DFT results

1. Mn5Si3-type Y5Si3: r2SCAN meta-GGA magnetic moment per atom 0.0 μB per atom
2. NdAsSe in P21/m: r2SCAN+rVV10 (remark: 4f moments left out) magnetic moment per atom 0.0 μB per atom
3. rhombohedral Li6La5Se8 in R-3m, rhombohedral: r2SCAN+rVV10 magnetic moment per atom 0.0 μB per atom
4. triclinic V6Si4O17 in P1, triclinic: r2SCAN+U magnetic moment per atom 0.0 μB per atom
5. HgAs2 in P-3m1: r2SCAN meta-GGA magnetic moment per atom 0.0 μB per atom
6. SnTe2 in P-3m1: vdW-DF3-opt2 magnetic moment per atom 0.0 μB per atom
7. monoclinic vanadium(III) oxyfluoride in P2_1/m, monoclinic: r2SCAN+U+rVV10 magnetic moment per atom 0.7 μB per atom
8. LuBiTeO6 in P212121: r2SCAN meta-GGA magnetic moment per atom 0.0 μB per atom